Computed values

[DFT (r2SCAN)] AlTiN₂ [I4₁/amd], S interstitial, secondary low-energy S kick-out site at N, 3 Al, 3 Ti and 3 N nearest neighbours, off-site N relaxation, 0.07 Å from the nearest ideal N site: S LVM energy (lowest of 3 modes, fixed host) = 46 meV, second-lowest of the three local vibrational mode energies of S (host atoms fixed) = 53 meV, highest of the three localised-mode energies of sulfur (frozen host) = 62 meV
[DFT (r2SCAN)] dinickel silicide (Ni₂Si) [Pnma], interstitial S diffusion, highest saddle point for 3D diffusion, S coordinated by 5 Ni and 2 Si, host Ni displaced from lattice sites: lower local-mode energy ħω_⊥ of sulfur transverse to the path (frozen host) = 52 meV, energy ħω of the higher of the two S modes transverse to the diffusion path (frozen lattice) = 59 meV